DFT results

Crystal; Symmetry; Case; Functional; Remark; Result
CaY2AlO (calcium yttrium aluminum oxide); P4/mmm; neutral O vacancy, 30-atom cell; r2SCAN; -; density of states within about 0.4 eV of the Fermi level 0.516 states/eV per atom
Ni4S (nickel sulfide); -; (001) surface slab, about 10 Å thick, with Mn for the outermost Ni; r2SCAN; -; work function 3.64 eV
Sc2BiSbTe6; Pm; -; rVV10; doubtful; mean electron effective mass 0.69 m_e
Zr2Ni2GeSb; I-42d; (1 1 0) surface plane, 8.4 Å film; PBEsol; -; surface energy 1.75 J/m2
Mg6Pt5Au intermetallic; P2/m; Mg-site Ag (next to 2 Au, 4 Mg and 6 Pt), 1 in 12; r2SCAN; -; density of states within about 0.4 eV of the Fermi level 0.219 states/eV per atom
La3CuSiSe7; P63; Se-site Br (site 2 of 3), 1 in 14; r2SCAN; -; "lattice constant a 10.78 Å; lattice constant c 6.122 Å; mean distance from the doped site to its nearest neighbour 2.491 Å; change in volume per atom 0.388 %"
AuRhO2 (gold rhodium oxide); P63/mmc; (10-10) surface plane, 10.6 Å film; PBEsol; -; work function 4.96 eV
Bi2Si3O9; P63/m; Ru substituting for Bi, 1 in 4; r2SCAN; doubtful: the run may have ended in a false, metastable or unconverged electronic or spin state; substitution energy 3.81 eV